Calculated properties

Formula; Space group; Case; Method; Remark; Result
tetragonal Ta2CO; P4/mmm, tetragonal; -; r2SCAN+SOC; -; DOS within ~0.2 eV of EF 0.451 states/eV per atom
Sc2MoC2; C2/c; -; HSE; -; DOS within ~0.2 eV of EF 0.366 states/eV per atom
trigonal WTiSi3C5; P3m1, trigonal; uniaxial [11-20] strain of -0.8%; PBEsol+SOC; doubtful: the cells may differ in a second way, such as a distortion that only some of them made, so their differences needn't come from the stated change; DOS within ~0.2 eV of EF 0.266 states/eV per atom
hexagonal Mo2P3; P-6m2, hexagonal; biaxially strained by +0.75% in the (0001) plane; DFT-LDA; -; "DOS within ~0.2 eV of EF 0.219 states/eV per atom; energy difference ΔE with respect to the unstrained lattice 1.344 meV/atom; average in-plane normal stress (+ tensile, − compressive) 2.007 GPa"
cubic Pd7Cu; Fm-3m, cubic; -; WC; doubtful; DOS within ~0.2 eV of EF 1.514 states/eV per atom
trigonal SrMgAu2Sn2; P-3m1, trigonal; -; vdW-DF-cx; -; DOS within ~0.2 eV of EF 0.345 states/eV per atom
tetragonal CaAgGa2Ge; I4mm, tetragonal; -; r2SCAN+rVV10; -; DOS within ~0.2 eV of EF 0.207 states/eV per atom
trigonal NiCuSb2; P-3m1, trigonal; +2% (11-20) biaxial strain, out-of-plane dimension fixed; HSEsol; -; "DOS within ~0.2 eV of EF 0.277 states/eV per atom; avg. Fermi velocity vF 9.409 10⁵ m/s; energy difference ΔE with respect to the unstrained lattice 10.23 meV/atom; average in-plane normal stress (+ tensile, − compressive) 4.294 GPa"
monoclinic Pt2Cu2AsPS4; Cm, monoclinic; at p = 4 GPa; r2SCAN+SOC; -; DOS within ~0.2 eV of EF 0.036 states/eV per atom
tetragonal TiNiSi2; P4/nmm, tetragonal; -; r2SCAN+rVV10; -; DOS within ~0.2 eV of EF 0.688 states/eV per atom
Mg2ScPt3; P4/mmm; -; SG4; -; "DOS within ~0.2 eV of EF 0.301 states/eV per atom; C11 153.9 GPa; C12 155.6 GPa; C13 100.3 GPa; C33 253.4 GPa; C44 68.62 GPa"
tetragonal Rh5Ni; P4/mmm, tetragonal; uniaxial [001] strain of -2%; r²SCAN; -; "DOS within ~0.2 eV of EF 1.302 states/eV per atom; energy difference ΔE with respect to the unstrained lattice 4.128 meV/atom; uniaxial tensile stress (negative in compression) -5.178 GPa"
cubic NiAlGe; F-43m, cubic; uniaxial [110] strain of +2.4%; r²SCAN; -; "DOS within ~0.2 eV of EF 0.330 states/eV per atom; avg. Fermi velocity vF 9.014 10⁵ m/s; energy difference ΔE with respect to the unstrained lattice 4.715 meV/atom; uniaxial tensile stress (negative in compression) 4.111 GPa"
ZrAuCuSn; Pmmm; -; LDA+SOC; -; "DOS within ~0.2 eV of EF 0.485 states/eV per atom; avg. Fermi velocity vF 4.886 10⁵ m/s"
monoclinic TaPt5; C2/m, monoclinic; biaxially strained by -1.5% in the (001) plane; GGA-PBEsol; -; "DOS within ~0.2 eV of EF 0.638 states/eV per atom; energy difference ΔE with respect to the unstrained lattice 8.108 meV/atom; average in-plane normal stress (+ tensile, − compressive) -5.862 GPa"
orthorhombic CdBiP; I2_12_12_1, orthorhombic; -; r²SCAN; -; DOS within ~0.2 eV of EF 0.021 states/eV per atom